First-principles data

With DFT (r2SCAN), we obtain for Ca$_{2}$Ni$_{2}$Rh (#71) (remark: metallic, and in good metals electrons carry most of the heat) an electronic thermal conductivity by Wiedemann Franz at 300 K of 53 W/(m K), a bulk over shear modulus of 2.25, a longitudinal sound speed of 4.94 km/s, a transverse sound speed of 2.61 km/s, a mean sound speed of 2.92 km/s, a Debye temperature of 329 K and a minimum lattice thermal conductivity of 0.81 W/(m K).